DFT results

Q: What does r2SCAN+rVV10 give for the etch step (*C)Si(OH)3 + H2O(g) + H2O(g) → *CH + H2O(g) + Si(OH)4(g) (H2O breaking the last Si-C back bond, with a second H2O as the proton's relay; once the site has reacted with 2 H2O) on 4H-SiC(0001) surface with each topmost Si atom terminated by one H atom (0.98 nm² cell) (remark: on the hexagonally stacked one of this polytype's two terraces)?
A: The ZPE correction to the coadsorption energy of both molecules before reaction is 0.20 eV.